Calculated properties

formula & space group & method & remark & mixing enthalpy with respect to Fm$\bar{3}$m TiN and Fm$\bar{3}$m TiC [meV per atom] \\
\hline
tetragonal Ti$_{2}$CN & P4/mmm & DFT-PBE & doubtful: it includes the strain energy of another functional's geometry & -35.77 \\